First-principles data

R-diniobium pentoxide, -1% uniaxial strain parallel to [001] / hybrid DFT (HSE06) / lowest zone-center optical phonon frequency (negative if imaginary): 127.4 cm^-1